Calculated properties

| Compound | Space group | Case | Theory | Remark | Result | measured |
|---|---|---|---|---|---|---|
| TaNb2Mo5 | I4/mmm | -0.5% biaxial strain in the (001) plane | GGA-PBEsol | - | softest optical mode frequency at q = 0 (negative if unstable) 133.1 cm⁻¹ | - |
| CuScTe2 | No. 122 | - | HISS | - | electron band mass 0.96 m_0 | - |
| Rb3Al2GaBi3H3 | No. 146 | under uniaxial strain of +3% in the [1-100] direction | HSE | - | theoretical lowest direct band-gap energy E_dir 0.662 eV; strain energy per atom 3.711 meV/atom; uniaxial normal stress (compression negative) 1.394 GPa | - |
| ordered Ti0.25Zr0.75S0.25Se1.75 | No. 156 | +1% biaxial (0001) strain at constant perpendicular cell length | rVV10 | - | strain energy per atom 1.906 meV/atom; mean in-plane stress σ∥ (positive = tensile) 1.252 GPa | - |
| InGa2Al3P6 | No. 115 | pressurized to 0.5 GPa | PET-OMAD-S (machine-learned potential) | - | V/N 21.0 A^3/atom | - |
| Eu2PdCuP2 | No. 187 | keeping the Ca2PdCuP2 lattice | HSE | - | electronic density of states near the Fermi level (within about 0.2 eV) 0.276 states/eV per atom; spin polarization near the Fermi level 60.99 %; max. atomic spin moment ms 6.894 Bohr magnetons | - |
| NbPd | No. 129 | - | RPA@r²SCAN | - | formation energy per atom -0.33 eV/atom | - |
| Pd3Rh | No. 221 | keeping the Pd3Ag lattice | vdW-DF2 | - | electronic density of states near the Fermi level (within about 0.2 eV) 2.459 states/eV per atom | - |
| cubic double perovskite strontium aluminum tantalate | - | - | LDA (VWN) | - | theoretical bandgap energy 3.62 eV | - |
| Pt2PdZn4 | No. 139 | - | GGA-PBEsol | doubtful: the cell is unstable against strain in DFT | elastic stiffness c11 159.6 GPa; elastic stiffness c12 178.7 GPa; elastic stiffness c13 122.8 GPa; elastic stiffness c33 246.9 GPa; elastic stiffness c44 84.13 GPa | - |
| Zr2N2O | I4/mmm | - | r²SCAN | doubtful | hole conductivity effective mass (directional harmonic mean) 0.751 m_0 | - |
| BaMg2P2O8 | No. 147 | - | mBEEF | - | theoretical bandgap energy 5.61 eV | - |
| Rb2PdSSe | No. 44 | - | r²SCAN | - | lattice parameter a 3.725 angstrom; cell length b 10.01 angstrom; unit cell dimension c 7.521 angstrom; D_calc 4.599 g cm⁻³; average nearest-neighbor distance ⟨dNN⟩ 2.817 angstrom | - |
| HfSnS2 | No. 166 | - | HISS | - | theoretical bandgap energy 0.00 eV | - |
| NaYRuH6 | No. 216 | -2.4% biaxial (111) strain at constant perpendicular cell length | r²SCAN | - | strain energy per atom 6.302 meV/atom; mean in-plane stress σ∥ (positive = tensile) -4.689 GPa | - |
| PdCo8 | No. 139 | +1% equibiaxial strain in (001) | r²SCAN | - | net magnetization 1.70 μB per atom | - |
| Li3CrMo2O6 | No. 12 | - | vdW-DF-C09 | not the ground state | net magnetization 0.14 μB per atom | - |
| titanium nitride (TiN) | - | under +1.2% shear between [001] and [110] | GGA-PBEsol | - | bulk resistivity at room temperature 14.1 μΩ-cm | unstrained TiN (NaCl type, Fm-3m): resistivity 22 μΩ cm |
| Ge3TiO8 | Pmmm | - | rigid-ion Morse (force field) | - | V/N 9.7 A^3/atom | - |
| ordered ZrVSn0.75Ge0.25 | No. 107 | - | GGA-PBEsol | - | formation energy per atom -0.43 eV/atom | - |
| K2EuCdBiSb | No. 24 | - | GGA-PBEsol | - | V/N 35.5 A^3/atom | - |
| TaMoCuPt | No. 47 | - | PET-OMAD-S (machine-learned potential) | - | shear modulus (VRH average) 87.08 GPa; Hill-averaged Young's modulus 231.7 GPa; Poisson's ratio νH in the Hill approximation 0.331; polycrystalline longitudinal sound velocity 4.761 km/s; polycrystalline transverse sound velocity 2.395 km/s; θD^el 326.8 K | - |
| Zn2RhCu | No. 99 | - | GGA-PBEsol | without LO-TO splitting | maximum zone-center phonon frequency (no LO-TO splitting) 226 cm⁻¹ | - |
| Sr3Zn3BiAs2H3 | No. 146 | pressurized to 10 GPa | HSE | - | lattice parameter a 7.249 angstrom; unit cell dimension c 13.53 angstrom; D_calc 6.640 g cm⁻³; average nearest-neighbor distance ⟨dNN⟩ 2.074 angstrom; shortest Sr nearest-neighbour distance 2.415 angstrom; maximum first-shell bond length around strontium 2.457 angstrom | - |